DFT (PBEsol) run on 3C-SiC (F-43m), uniaxially strained by +3.6% along [110], zero transverse strain finished: energy relative to the unstrained structure = 19.74 meV/atom, uniaxial stress (tension positive) = 16.39 GPa